## K2NiF4-type dicalcium silicate in I4/mmm, No. 139
rigid-ion Morse (force field) results
lowest zone-centre optic mode frequency (negative when imaginary): 184.6 cm^-1

## CaZrP in P4/nmm
PBEsol results
lowest zone-centre optic mode frequency (negative when imaginary): 144.1 cm^-1
ab-plane electron-phonon resistivity at 300 K: 14.16 uOhm cm
phonon-limited resistivity along the c axis at 300 K: 155.8 uOhm cm
electron-phonon coupling parameter: 0.182
300 K electron mean free path: 15.80 nm

## HfTaIn4 in P4/mmm, +2% biaxial strain in the (001) plane
MACE-MPA-0 (machine-learned potential) results
lowest zone-centre optic mode frequency (negative when imaginary): 52.36 cm^-1

## TiHf<sub>2</sub>Te<sub>6</sub> in C2/m, No. 12
rVV10 results
lowest zone-centre optic mode frequency (negative when imaginary): 42.79 cm^-1